With DFT (PBEsol), we obtain for VTaNbIr (F-43m) (remark: doubtful) an average vF of 2.712 10⁵ m/s.
Calculations on K2NaTiOF5 (I4mm) with HSE06+BSE yield a lowest direct exciton binding energy of 3.955 eV and an energy of the first bright exciton of 4.755 eV.